First-principles data

## the reaction CH3CH(CH3)NC(CH2)NC(CH2)CH3* → CH3C(CH2)NC(CH2)NC(CH3)CH3* + H* on Al/Cu-terminated η2-CuAl(001) (axes b < c < a)
r²SCAN+rVV10//rev-vdW-DF2 results
remark: the same calculation in rev-vdW-DF2 missed its lab check
activation energy from the adsorbed reactant: 1.35 eV

## zinc-blende GaAs (F-43m), B on Ga's site next to a vacancy of Ga, charge -1, spin 1, about Cs symmetry, nucleus: As with 4 Ga at 2.45 to 2.48 Å, 7.9 Å from the atom with the most spin, mean of 2 alike
DD-PBE0 on HSE06 geometries results
CQ(⁷⁵As): 11.7 MHz
Voronoi spin population of the atom: 0.042 electrons

## a-In-Zn-O (cation ratio In:Zn = 1:5), O atom (bonded to 2 In and 2 Zn; 2.83 Å from the defect) at interstitial H (charge -1; as H on metal; nearest metals Zn at 1.7 Å, In at 1.9 Å, Zn at 2.7 Å, Zn at 2.8 Å and Zn at 3.0 Å)
LAK on r²SCAN geometries results
remark: such values missed their lab check; a learned potential made the glass; usually not the lowest form at this charge; includes a lasting rearrangement of the glass
C_Q(¹⁷O): 1.92 MHz

## a-InGaZnO4 (6.9 OH/nm²), surface O atom (bonded to H and In, and to Al of the adsorbate; 0.3 Å above the adsorbate-free surface's top heavy atom) beside the adsorbed product of the step O-AlEt2* + H2O → O-AlEt(OH)* + C2H6 (earlier: AlEt3 monomer binds at O-H and loses Et as C2H6), adsorbate coverage of 0.86 per nm²
HSE06 ΔSCF on r²SCAN+rVV10 geometries results
remark: its lab check passed, but had no case like this; one small patch, and a learned potential made the glass; the surface is metastable, as it has a lower form; the product may have lower forms
BE(O 1s) relative to E_vac of the surface prior to adsorption (single-line experimental calibration): 536.93 eV
O 1s core-level shift with respect to the substrate line: 2.40 eV

## (0001) surface of β-Si3N4 bearing 6.0 NH2 and 6.0 NH per square nanometer, band of the Si-N stretch of NH2 bonded to Si (2 modes per cell) at the reacting site before the step N-H* + SiMe2(NMe2)2 → N-SiMe2(NMe2)* + HNMe2, simulation cell of 1.5 nm²
DFT-PBEsol results
mean length of the bonds involved in the stretch: 1.732 Å

## wurtzite beryllium oxide, (F(O) + F(O)) complex, ground-state configuration in each charge state
DFT-r2SCAN results
remark: the pair may not be bound; not checked against measurements
(2+/0) thermodynamic transition level above the valence band edge: 5.99 eV
shift per unit pressure of the (+2/0) defect level measured from the valence band edge, ET − EV: 11 meV/GPa
pressure coefficient of the energy separation from the (+2/0) level up to the CBM: 39 meV/GPa

## a-In-Zn-O (cation ratio In:Zn = 1:3), O atom (bonded to 1 In and 3 Zn at 1.97 to 2.17 Å), defect-free, melt-quenched sample 7
HSE06 on r²SCAN geometries results
remark: such values missed their lab check; a learned potential made the glass
C_Q(¹⁷O): -3.99 MHz

## TiC (titanium carbide) (#225), O trapped at a vacancy of Ti, O in V_Ti (5 Ti, 2 C nearby), displaced host C, solution energy with vacancy formation, μ_O from O2(g), μ_Ti = elemental Ti
PBEsol on rescaled r²SCAN geometries results
remark: not checked against measurements
dissolution energy neglecting zero-point vibrations: 0.96 eV
ΔE_sol (with r2SCAN ZPE correction): 0.99 eV

## otherwise clean GaN(10-10), reaction NH3(g) + CH3* → NH2* + CH4(g) (exchange with a surface group; the molecule's H atom bonds to the surface group's C atom, and the rest of the molecule stays on the surface) at a surface Sc atom next to N, a neighbouring N bears H, 1.32 nm² cell
RPBE//r²SCAN+rVV10 results
remark: not checked against measurements
energy barrier measured from the adsorbed state: 0.43 eV
ΔETS with reactants at infinite separation as reference: -0.64 eV
barrier for the back reaction of the adsorbed products: 1.10 eV

## interfacial Zn at coincident Cu(001)/TiN(001), solute coverage 1 atom per 0.83 nm², 13:9 coincidence cell, 33.7° rotation, TiN strained 1.5% and 1.5%
DFT-r2SCAN results
remark: not checked against measurements; an idealized interface, with no sites tried inside the TiN
min E_seg vs. substitutional solute in bulk Cu (E_seg < 0: segregation favored): -0.13 eV

## a-In-Ga-O (cation ratio In:Ga = 1:2), O atom (bonded to 1 In and 2 Ga at 1.82 to 2.12 Å) (the higher in coupling of 2 such), defect-free, melt-quenched sample 6
DFT-r2SCAN results
remark: such values missed their lab check; a learned potential made the glass
C_Q(¹⁷O): 5.19 MHz
quadrupole asymmetry parameter η: 0.28

## Ni (nickel), Vac(Ni)-mediated Cr(Ni) diffusion, path: the lowest for long-range travel
RPBE results
remark: a rival form or path lies close; this method missed its lab check
volume of migration, defined as +∂Em/∂p: 1.9 Å^3
dE_m/dε for in-plane biaxial strain, (111) plane (ε > 0 in tension, min. over orientations): -33 meV/%
strain derivative of the migration barrier for biaxial strain in the (111) plane (tensile positive), maximum over orientations: -26 meV/%
minimum strain derivative of the migration barrier over orientations, uniaxial stress along [100] (tensile strain positive): -79 meV/%
largest (most positive) strain coefficient of the migration energy among orientations, under uniaxial tension along [100]: 34 meV/%

## Si(100)-(2×1), with one OH and one H on each dimer, and every OH on the same side of the row, etch step (*Si)2(*SiH)Si(OH) + HBr(g) → (*Si)2(*SiH)SiBr + H2O(g) (HBr replacing OH), 1.18 nm² cell
ωB97M-V//r²SCAN+rVV10 with a CCSD(T) cluster correction results
remark: not checked against measurements; the surface is metastable, as it has a lower form
reaction energy from the separated reactants to the separated products: -0.29 eV
reaction energy from the separated reactants to the adsorbed products, before desorption: -0.66 eV
desorption energy of the volatile product: 0.37 eV

## AlH(CH3)2(ads) → Al(CH3)2(ads) + H(ads) on iPr-amd-precovered (1.2 nm⁻²) Al/Ni-terminated NiAl(110), 1.64 nm² cell, iPr-amd: N,N'-diisopropylacetamidinate
harmonic transition-state theory on optB88-vdW//rev-vdW-DF2 results
remark: the same calculation in rev-vdW-DF2 missed its lab check on clean surfaces' barriers
log10(kf/s⁻¹) at 200 °C: 12.4
log10(kf/s⁻¹) at 300 °C: 12.5
log10(kf/s⁻¹) at 400 °C: 12.6
log10 of the site-normalized backward rate constant in s⁻¹ at unit coverages, 300 °C: 11.2
log10 of the probability of reaction per impinging gas molecule at 300 °C, provided the layer does not block it: 0.0

## BCl3 adsorbed on fluorinated MgO(111), with 13.1 bridging F per nm², coverage 1.09 per nm², intact
HSE06-D3//r²SCAN+rVV10 results
remark: not checked against measurements
E_slab+ads − E_slab − E_ads,free: -0.46 eV

## H loss from Si3H8* to give SiH3SiHSiH3* and H* on the Si-terminated (10-12) facet of NbSi2 already carrying 13.7 Si adatoms per nm², A = 1.53 nm²
optB88-vdW//rev-vdW-DF2 results
remark: the same calculation in rev-vdW-DF2 missed its lab check on clean surfaces' barriers; the layer has a lower arrangement that the search missed
activation energy from the adsorbed reactant: 0.67 eV
activation barrier for the back reaction starting from separately adsorbed products: 1.69 eV
transition-state energy relative to the gas-phase reactant: -0.04 eV

## amorphous In-Ga-Zn oxide (In:Ga:Zn = 1:4:1), Zn atom (neighbours O at 1.92, 1.99 and 2.00 Å; H at 1.78 Å; nearest metal In at 2.90 Å; 1.78 Å from the defect) at interstitial H (charge -1; as H on metal; nearest metals Zn at 1.8 Å, In at 1.9 Å, Ga at 2.9 Å, Zn at 2.9 Å and In at 3.1 Å)
LAK ΔSCF on r²SCAN geometries results
remark: not checked against measurements; a learned potential made the glass; usually not the lowest form at this charge; without the cell's charged background, about 0.2 eV higher per unit of positive charge
Zn 2p chemical shift in binding energy, referenced to the average of all Zn sites in the defect-free film: -0.01 eV

## zinc-blende ZnS (F-43m), interstitial Pd, in the lowest form on its migration path
DFT-HSE06 results
remark: not checked against measurements
isotropic elastic dipole in charge state 0 (positive for lattice expansion): 4.9 eV

## formation of HCOO* and H* from HCOOH* on the Ru(0001) slab with Cp preadsorbed at a surface density of 1.9 nm⁻², A = 1.59 nm²
rev-vdW-DF2 results
remark: this method missed its lab check on clean surfaces' barriers; any barrier to entering the layer is left out
transition-state energy relative to the gas-phase reactant: -0.62 eV

## the reaction CH3CHCH2* → CH3CCH2* + H* on Si/Ti-terminated Ti5Si3(0001)
rev-vdW-DF2 results
remark: the program warned about an electronic state
breaking C-H bond distance at the TS: 1.35 Å
rigid-slab imaginary frequency at the first-order saddle point, given as a positive number: 488 cm^-1
net QTAIM charge on the adsorbate in the transition state: -1.31 e
ZPE correction to the forward barrier: -0.14 eV

## amorphous phase of In-Ga-Zn-O with 3:1:2 cation stoichiometry, In atom (bonded to 6 O; 3.83 Å from the defect) at an O vacancy holding one H (charge -1; as H on metal; the missing O was bonded to 1 In and 2 Zn; nearest metals Zn at 1.8 Å, In at 1.9 Å, Zn at 1.9 Å, In at 3.1 Å and Ga at 3.5 Å)
HSE06 on r²SCAN geometries results
remark: such values missed their lab check, which had only other elements; a learned potential made the glass; it may ionize in a larger cell; metals trap two of the electrons, and in HSE06 such forms are almost never as stable as charge +1
C_Q(¹¹⁵In): -210 MHz

## monoclinic zirconia, (F(O) + C(O)) complex, q = 0, S = 1/2, 4-fold and 3-fold coordinated O sites with mean Zr–O distances of 2.21 and 2.09 Å, approximate C1 symmetry
r²SCAN on HSE06 geometries results
remark: this charge is never the stable one
total carbon spin population: 0.67 electrons
total fluorine spin population: 0.00 electrons
total oxygen spin population: 0.19 electrons
total zirconium spin population: 0.14 electrons

## GaSb (gallium antimonide), S(Sb) defect, defect with full tetrahedral symmetry, q = +1
DFT-r2SCAN results
S–Ga separation averaged over 4 neighbours of the defect's sulfur atom (64-site supercell, single-k-point sampling): 2.555 Å
total magnetic moment (spin contribution): 0 Bohr magnetons

## gas-phase ion-pair formation e⁻ + Sc(NMe2)2(OH) → Sc(NMe2)(OH)⁺ + NMe2⁻ + e⁻
PBE0-D3(BJ)//ωB97X-D3(BJ) results
remark: not checked against measurements
reaction threshold energy from thermochemistry at 0 K: 8.73 eV